fcc Cu(111)/B (12 atoms/nm²)/fcc Cu(111) interface, stacking from bottom to top, close-packed rows parallel, leads aligned by r²SCAN (remark: this method missed its lab check; an idealized interface; a lower structure may exist) -> work of separation along the weakest cleavage plane 2.40 J/m^2
the (21-31) twin boundary in hcp Zr by RPBE (remark: not checked against measurements; may depend on the cell's size; the boundary is a wide layer) -> work of separation, W_sep 2.56 J/m^2
L10 TiAl(101) / 7.2 O atoms per nm² / L10 TiAl(101) junction, stacking from bottom to top, close-packed rows parallel, leads aligned by RPBE (remark: the same calculation in r2SCAN missed its lab check; an idealized interface) -> work of separation along the weakest cleavage plane 1.46 J/m^2